First-principles data

TiCdK2O4 in I-4 was studied in r2SCAN, where its average volume per atom equals 17.3 Å3/atom.